(110) ordered ZrIn₀.₅Al₀.₅ surface (Pmmm), 10.0 Å thick film | SG4 | surface energy: 1.6 J/m2
(001) NiSbTe surface (P2₁3), 9.4 Å thick film | N12 | work function: 4.1 eV
(110) Sc₃Pd₂Zn surface (P4/mmm), 7.0 Å thick film | r²SCAN+SOC (remark: doubtful: it includes the strain energy of another functional's geometry) | surface energy: 1.4 J/m2
MgCrF₆ (P312), neutral F vacancy defect (Vac_F), 24-atom simulation cell | HSE12s (remark: doubtful) | calculated widest gap near the Fermi level: 1.868 eV
RuIr₂NiAl₄ (P4mm), neutral antisite Ru on the Ir sublattice (Ru_Ir) (14-fold site), 32-atom supercell, referenced to the pure elements | optB88-vdW (remark: doubtful: it includes the strain energy of another functional's geometry) | formation energy: 0.2 eV
Hf₃TiSe₄Te₄ (P3m1), As incorporated on the Se sublattice (As_Se) (site 3 of 4), 1 of 12 replaced | r²SCAN+D3(BJ) | substitution energy: 1.7 eV
Cd₃SSeTe (P6₃mc) | HSE06 | lattice constant a: 4.383 Å | lattice constant c: 21.49 Å | density: 5.348 g/cm³ | mean distance to the nearest neighbour: 2.635 Å | shortest distance between two atoms: 2.552 Å
ordered SrSe₀.₈Te₀.₂ (I4/m), S incorporated on the Se sublattice (S_Se), 1 of 16 replaced | GGA-PBEsol | substitution energy: -0.2 eV